1. the gas-phase dissociative electron attachment e⁻ + MoCp2F → MoCp2 + F⁻: PBE0-D3(BJ)//ωB97X-D3(BJ) (remark: not checked against measurements) 0 K thermochemical limit for the reaction 1.13 eV
2. formation of rearranged OAc⁺ from Cu(OAc) by electron impact in the gas phase (other products: Cu + 2e⁻): PBE0-D3(BJ)//ωB97X-D3(BJ) (remark: not checked against measurements) 0 K thermochemical limit for the reaction 11.04 eV
3. gas-phase dissociative ionization e⁻ + MoMeF4 → MoF4⁺ + CH3 + 2 e⁻: ωB97M-V//ωB97X-D3(BJ) (remark: not checked against measurements) 0 K thermochemical limit for the reaction 11.38 eV
4. gas-phase electron-impact dissociative ionization Ti(OH)3 + e⁻ → OH⁺ + Ti(OH)2 + 2e⁻: CCSD(T)//ωB97X-D3(BJ) (remark: not checked against measurements) 0 K thermochemical limit for the reaction 18.15 eV
5. gas-phase dissociative electron attachment e⁻ + SeCl(SMe) → Se(SMe) + Cl⁻: B2GP-PLYP-D3(BJ)//ωB97X-D3(BJ) (remark: not checked against measurements) 0 K thermochemical limit for the reaction -1.22 eV
6. the gas-phase dissociative electron attachment e⁻ + SiH3(NCO) → SiH3⁻ + NCO: CCSD(T)//ωB97X-D3(BJ) (remark: not checked against measurements) 0 K thermochemical limit for the reaction 3.59 eV
7. gas-phase ion-pair formation e⁻ + Me2SO → CH3SO⁻ + CH3⁺ + e⁻, parent molecule: dimethyl sulfoxide: r²SCAN-D4//ωB97X-D3(BJ) (remark: not checked against measurements) 0 K thermochemical limit for the reaction 11.31 eV
8. the gas-phase dissociative electron attachment e⁻ + CClBrI → CClBr + I⁻: PBE0-D3(BJ)//ωB97X-D3(BJ) (remark: not checked against measurements) 0 K thermochemical limit for the reaction -1.06 eV
9. gas-phase EI fragmentation SiHFBrI + e⁻ → [SiFBrI]⁺ + H + 2e⁻: PBE0-D3(BJ)//ωB97X-D3(BJ) (remark: not checked against measurements) 0 K thermochemical limit for the reaction 11.40 eV
10. gas-phase ion-pair formation e⁻ + Zr(NH2)(NMe2) → Zr(NH2)⁺ + NMe2⁻ + e⁻: r²SCAN-D4//ωB97X-D3(BJ) (remark: not checked against measurements; a ground state's spin is unsure) 0 K thermochemical limit for the reaction 9.26 eV
11. gas-phase dissociative electron attachment e⁻ + SiMe4 → SiMe3⁻ + CH3: CCSD(T)//ωB97X-D3(BJ) (remark: not checked against measurements) 0 K thermochemical limit for the reaction 3.02 eV
12. dissociative electron attachment to gas-phase SeCl(SH) yielding Cl⁻ and Se(SH): PBE0-D3(BJ)//ωB97X-D3(BJ) (remark: not checked against measurements) 0 K thermochemical limit for the reaction -1.10 eV
13. the gas-phase dissociative electron attachment e⁻ + RhCl2(OH) → RhCl(OH)⁻ + Cl: r²SCAN-D4//ωB97X-D3(BJ) (remark: not checked against measurements; a ground state's spin is unsure) 0 K thermochemical limit for the reaction 0.17 eV
14. the gas-phase dissociative electron attachment e⁻ + RhO(OH)2 → Rh(OH)2 + O⁻: PBE0-D3(BJ)//ωB97X-D3(BJ) (remark: not checked against measurements) 0 K thermochemical limit for the reaction 2.40 eV
15. the gas-phase dissociative ionization e⁻ + (SiMe2OMe)2O → CH3Si(O)(CH3)OCH3⁺ (rearranged) + SiMe2(OMe) + 2 e⁻, parent molecule: 1,3-dimethoxytetramethyldisiloxane: r²SCAN-D4//ωB97X-D3(BJ) (remark: not checked against measurements) 0 K thermochemical limit for the reaction 11.89 eV
16. electron-induced dipolar dissociation of gaseous WO2Br into Br⁻ and WO2⁺: CCSD(T)//ωB97X-D3(BJ) (remark: not checked against measurements; some of this molecule's thresholds have a large triples correction) 0 K thermochemical limit for the reaction 9.54 eV
17. gas-phase DEA reaction MgF2 + e⁻ → MgF⁻ + F: PBE0-D3(BJ)//ωB97X-D3(BJ) (remark: not checked against measurements) 0 K thermochemical limit for the reaction 4.41 eV
18. gas-phase ion-pair formation e⁻ + Si(NH2)(NMe2)3 → Si(NH2)(NMe2)2⁺ + NMe2⁻ + e⁻: r²SCAN-D4//ωB97X-D3(BJ) (remark: not checked against measurements) 0 K thermochemical limit for the reaction 8.56 eV
19. the gas-phase dissociative ionization e⁻ + Nb(SiH3)F4 → Nb(SiH3)F3 + F⁺ + 2 e⁻: ωB97M-V//ωB97X-D3(BJ) (remark: not checked against measurements) 0 K thermochemical limit for the reaction 22.61 eV
20. electron-induced dipolar dissociation of gaseous GaHCl2 into H⁻ and GaCl2⁺: B2GP-PLYP-D3(BJ)//ωB97X-D3(BJ) (remark: not checked against measurements) 0 K thermochemical limit for the reaction 10.80 eV
21. the gas-phase dissociative electron attachment e⁻ + IrH2F → IrH2 + F⁻: CCSD(T)//ωB97X-D3(BJ) (remark: not checked against measurements) 0 K thermochemical limit for the reaction 0.66 eV
22. gas-phase dissociative electron attachment e⁻ + 2-C5F8 → C2F5 + CF3CC⁻, parent molecule: octafluoro-2-pentyne: B2GP-PLYP-D3(BJ)//ωB97X-D3(BJ) (remark: not checked against measurements) 0 K thermochemical limit for the reaction 1.20 eV
23. the gas-phase dissociative ionization e⁻ + BCl2 → BCl⁺ + Cl + 2 e⁻: B2GP-PLYP-D3(BJ)//ωB97X-D3(BJ) (remark: not checked against measurements) 0 K thermochemical limit for the reaction 13.26 eV
24. gas-phase dissociative electron attachment e⁻ + GeMe3(OtBu) → GeMe2(OtBu)⁻ + CH3: B2GP-PLYP-D3(BJ)//ωB97X-D3(BJ) (remark: not checked against measurements) 0 K thermochemical limit for the reaction 1.81 eV